Calculated properties

| crystal | symmetry | system | theory | remark | mean electron effective mass [electron masses] |
|---|---|---|---|---|---|
| HP1-SiS2 | - | ε = -3.6% along [001], all other strain components zero | GLLB-SC | - | 0.66 |
| trigonal ordered BaIn1.5Ga0.5O4 | P3 | - | HSE | - | 0.35 |
| orthorhombic Cd1 Pb2 S2 Se1 | Imm2 | +0.75% shear, axes [001] and [100] | TASK | doubtful | 0.26 |
| tetragonal Br2 Ge1 I2 Rb2 | I4/mmm | biaxially strained by +1% in the (001) plane | LAK | - | 0.23 |
| cubic Al1 Ir1 Li1 Nb1 | F-43m | - | r²SCAN | doubtful: the gap is so narrow that the bands may be inverted | 0.26 |
| AgNbO3 | R-3 | - | GGA-PBEsol | - | 1.82 |
| orthorhombic C1 I2 Se4 | Pna21 | under 2 GPa | vdW-DF3-opt1 | - | 0.36 |
| monoclinic Ga2 S3 | Cm | ε_[001] = +1.6%, uniaxial | GGA-PBEsol | - | 0.30 |
| monoclinic C4H4Cl2HgN2O | P21/c | under 6 GPa | LDA | - | 1.39 |
| rhombohedral Cs1 Hg1 N3 O6 | R3 | - | rSCAN | - | 0.44 |
| hexagonal Ag1 F2 H1 | P63/mmc | biaxially strained by +2.4% in the (0001) plane | GGA-PBEsol | - | 0.56 |
| rhombohedral ordered GaTe0.5S0.5 | R3m | ε_[1-100] = -2%, uniaxial | HSE06+D3 | - | 0.20 |